Computed values

α-cristobalite SiO2(101) with a single-silanol density of 4.9 nm⁻², band of the O-H stretch of OH bonded to Ru and Si (one mode per cell) at the reacting site after the step O-Ru(C5H5)* + H2O → O-Ru(OH)* + CpH (earlier: RuCp2 binds at O-H and loses Cp as CpH), 1.6 nm² cell / PBEsol (remark: such values missed their lab check in r2SCAN+rVV10; the product may have lower forms) / harmonic wavenumber 3564 cm-1